DFT results

* gaseous Ta(SiMe3)Cl4, name: tetrachloro(trimethylsilyl)tantalum: ωB97X-D3(BJ) zero-point energy 3.214 eV
* gaseous Co(OAc)2⁺, triplet, cation of: bis(acetato)cobalt: ωB97X-D3(BJ) zero-point energy 2.838 eV
* gaseous MoCl2Br2⁻, quartet, anion of: dibromodichloromolybdenum: ωB97X-D3(BJ) zero-point energy 0.099 eV, lowest harmonic wavenumber 46 cm-1, highest harmonic wavenumber 397 cm-1
* gaseous Ge(SH), name: (sulfanyl)germanium: ωB97X-D3(BJ) zero-point energy 0.235 eV